Computed values

r2SCAN+D3(BJ) predicts that NBrCl (P-1, No. 2) has a lowest optical phonon at the zone centre (negative if imaginary) of 28.89 cm⁻¹.
RPA@r2SCAN gives rock-salt HfC a formation energy of -1.04 eV per atom. Experiment gives it a formation enthalpy of -225.9 kJ/mol (cubic, 298 K).
r2SCAN+rVV10 gives Tl3TeCl (C2/m, No. 12) a density of 7.527 g/cm³, a mean distance to the nearest neighbour of 3.129 Å, a lattice constant a of 12.11 Å, a lattice constant b of 4.403 Å, a lattice constant c of 13.09 Å and a β of the conventional cell of 100.9 °.
HSE06+D3 predicts that TiTeHI (R3m, No. 160) has a density of 6.166 g/cm³, a mean distance to the nearest neighbour of 2.430 Å, a lattice constant a of 3.569 Å, a lattice constant c of 22.22 Å and a mean distance from the Te site to its 6 nearest neighbours of 2.766 Å.
DFT (LDA) gives ZrHfS3Te (P3m1) (+1% biaxial strain in the (0001) plane, other dimensions held) a density of states within about 0.2 eV of the Fermi level of 0.256 states/eV per atom, an energy relative to the unstrained cell of 2.061 meV/atom and a mean in-plane stress, positive in tension of 1.403 GPa.
hybrid DFT (HSE06) gives Y2C3N6 (C2/m, No. 12) a calculated band gap of 3.57 eV.
PET-MAD-S 1.6 (machine-learned potential) gives ZrAl7 (Fm-3m, No. 225) a bulk modulus of 83 GPa.
DFT (PBEsol) predicts that Sc3Ag2Zn (P4/mmm) has a density of states within about 0.2 eV of the Fermi level of 0.881 states/eV per atom, a shear modulus (Hill average) of 37.83 GPa, a Young's modulus (Hill average) of 99.36 GPa, an elastic constant C11 of 117.3 GPa, an elastic constant C12 of 73.13 GPa and an elastic constant C13 of 75.38 GPa.
r2SCAN+SOC predicts that In4NAs2P (R3m, No. 160) has a density of states within about 0.2 eV of the Fermi level of 0.082 states/eV per atom.
rVV10 gives SO2 (P21, No. 4) a calculated band gap of 2.24 eV.
optB88-vdW predicts that SrRuTeO6 (P312) (at 5 GPa) has a largest spin moment on one atom of 1.457 μB.
PET-OMat-S (machine-learned potential) predicts that K2TeO4 (I4/mmm, No. 139) has an elastic constant C44 of 19.48 GPa, a Poisson's ratio (Hill average) of 0.241, a longitudinal speed of sound in a polycrystal of 5.227 km/s, a transverse speed of sound in a polycrystal of 3.054 km/s and an elastic Debye temperature of 403.3 K.
DFT (r2SCAN) gives Pb2CdSe2Te (P-3m1, No. 164) a lowest optical phonon at the zone centre (negative if imaginary) of 33.07 cm⁻¹.
DFT (r2SCAN) gives ordered Cs0.75Rb0.25Br (Cmmm, No. 65) a lattice constant a of 10.23 Å, a lattice constant b of 14.45 Å, a lattice constant c of 5.103 Å, a density of 3.541 g/cm³ and a mean distance to the nearest neighbour of 3.575 Å.
DFT (r2SCAN) gives BaCaGeBi (Pmmm, No. 47) (on the lattice of BaCaSnBi) a mean distance to the nearest neighbour of 3.571 Å and a mean distance from the Ge site to its 12 nearest neighbours of 3.646 Å.
HSE06+D3(BJ) gives ordered In0.5Ga0.5S0.5Te0.5 (P3m1, No. 156) a volume of 26.9 Å³ per atom.
OFR2 predicts that Rb2TaSI5 (I4mm, No. 107) has a volume of 38.3 Å³ per atom.
DFT (r2SCAN) gives Pd2CuSn4 (R-3m, No. 166) (+0.8% biaxial strain in the (10-10) plane) a lowest optical phonon at the zone centre (negative if imaginary) of 49.78 cm⁻¹.
DFT (r2SCAN) gives Zr2Ni4ZnAl (P-3m1, No. 164) a resistivity at 300 K of 25.1 μΩ cm.
GW (G0W0@r2SCAN) predicts that MgZn5SSe5 (Cm, No. 8) has a calculated smallest direct gap of 2.474 eV.
DFT (PBEsol) gives ordered CdBeS1.5Se0.5 (Pmm2, No. 25) a mean electron effective mass of 0.20 electron masses.
SCAN predicts that ordered Ca0.5Sr0.5Se0.5Te0.5 (R3m, No. 160) has a hole mass (harmonic mean over directions) of 0.420 m_e.
DFT (PBEsol) gives BaMgO2 (P4/nmm) (remark: without LO-TO splitting) a highest zone-center phonon frequency of 548 cm⁻¹.
DFT (PBEsol) predicts that BaGeAs2O8 (C2/m) (-3% biaxial strain in the (001) plane, other dimensions held) (remark: without LO-TO splitting) has a highest zone-center phonon frequency of 918 cm⁻¹.